tetragonal Al3Cr (space group #139) | r2SCAN (remark: not the ground state) | DOS near EF (about ±0.2 eV) 0.315 states/eV per atom | spin polarisation of the electronic states near the Fermi level -15.27 % | highest spin magnetic moment among all atomic sites 2.832 μ_B
cubic Ir6Ti2B (space group #225) | LDA | DOS near EF (about ±0.2 eV) 0.367 states/eV per atom
Gd2BiO2 (space group I4/mmm), +2% biaxial strain in the (001) plane, other dimensions held | PBEsol | DOS near EF (about ±0.2 eV) 0.147 states/eV per atom | spin polarisation of the electronic states near the Fermi level -11.20 % | highest spin magnetic moment among all atomic sites 6.837 μ_B | strain energy Es 9.556 meV per atom | average in-plane stress (σxx + σyy)/2 (tensile > 0) 3.627 GPa
monoclinic Cu2AgRu (space group #10) | HSE06 | DOS near EF (about ±0.2 eV) 0.205 states/eV per atom | Fermi-surface average of vF 9.635 10⁵ m/s
CdCoF5 (space group Immm), +2.4% shear strain between [010] and [001] | PBEsol | DOS near EF (about ±0.2 eV) 0.684 states/eV per atom | highest spin magnetic moment among all atomic sites 2.978 μ_B | strain energy Es 0.033 meV per atom | σ_shear 0.120 GPa
tetragonal Ag3Ba2Se2P2 (space group #139) | r2SCAN | DOS near EF (about ±0.2 eV) 0.196 states/eV per atom
orthorhombic MnNiO2F2 (space group #65) | rVV10 (remark: not the ground state) | DOS near EF (about ±0.2 eV) 0.666 states/eV per atom | spin polarisation of the electronic states near the Fermi level 82.42 % | polycrystalline shear modulus in the Voigt-Reuss-Hill approximation 45.36 GPa | Young's modulus E in the Hill approximation 122.5 GPa | highest spin magnetic moment among all atomic sites 3.096 μ_B | Poisson's ratio (Hill) 0.351
CaMnAu2 (space group Fm-3m) | PBEsol | DOS near EF (about ±0.2 eV) 0.568 states/eV per atom | Fermi-surface average of vF 6.559 10⁵ m/s | spin polarisation of the electronic states near the Fermi level -37.05 % | highest spin magnetic moment among all atomic sites 4.037 μ_B